DFT results

When Mg4P6N12Te [I-43m, no. 217] is calculated with r2SCAN, the formation enthalpy is -0.96 eV/atom. We ran HSE06 on La2Ti2O7 [P21] (temperature: 300) and found that its lattice thermal conductivity along the most conductive direction at 300 K from the Boltzmann transport equation with HSE06 is 2.30 W m⁻¹ K⁻¹, its mean phonon thermal conductivity κph at 300 K for isotopically pure material (Boltzmann transport, HSE06) is 1.78 W m⁻¹ K⁻¹, its relative contribution of four-phonon processes to the scattering of heat-carrying modes at 300 K, from the Boltzmann transport equation with HSE06 is 12.6 %, its HSE06 BTE mean free path Λ50 at 50% thermal conductivity accumulation at 300 K is 7.9 nm, its κL along a at 300 K (HSE06, BTE) is 2.30 W m⁻¹ K⁻¹ and its κL along b at 300 K (BTE, HSE06) is 1.98 W m⁻¹ K⁻¹. When 4H-aluminum nitride [P6_3mc, no. 186] is calculated with r2SCAN+rVV10, the aa component of the lattice thermal conductivity tensor at 300 K (BTE with r2SCAN force constants) is 265.70 W m⁻¹ K⁻¹, the r2SCAN lattice thermal conductivity κL in the b direction at 300 K from the phonon Boltzmann equation is 265.70 W m⁻¹ K⁻¹, the lattice thermal conductivity along the c axis at 300 K (BTE, r2SCAN) is 208.78 W m⁻¹ K⁻¹, the Λ at κ_cum/κL = 0.5 (r2SCAN phonon BTE, 300 K) is 186.8 nm, the lattice contribution to the thermal conductivity at 300 K (directional average, single isotope per element, r2SCAN + BTE) is 247.04 W m⁻¹ K⁻¹ and the relative weight of four-phonon processes in the scattering of heat-conducting phonons at 300 K (r2SCAN Boltzmann transport) is 1.8 %. Experiment gives AlN (2H, P63mc) a thermal conductivity of 2.85 W/(cm K). Experiment gives AlN (wurtzite, P63mc) a thermal conductivity of 180 W/(m K) (ceramic). When BaAl2Si2O8 [P21/c] is calculated with at 0 K, the Pockels tensor, the largest component of the clamped Pockels tensor is 0.00 pm/V, the maximum clamped EO figure of merit n³r/εr (εr in the field direction) is 0.00 pm/V and the maximum clamped electro-optic figure of merit n³r is 0.0 pm/V. When In3SnO6 [R3, no. 146] is calculated with r2SCAN, the atomic volume is 13.1 Å³/atom. We ran r2SCAN on Ti2GaB2 [P-6m2, no. 187] and found that its magnetic moment per atom is 0.00 μB per atom. We ran r2SCAN, from the optical spectrum on Re7Ir [P-6m2, no. 187] (wavelength: 633, thickness: 10) and found that its intraband plasma frequency is 5.88 eV. We ran r2SCAN+U on TiWO5 [P-1] and found that its crystallographic density Dx is 6.60 g cm⁻³ and its energy relative to the most stable decomposition products is 30 meV atom⁻¹.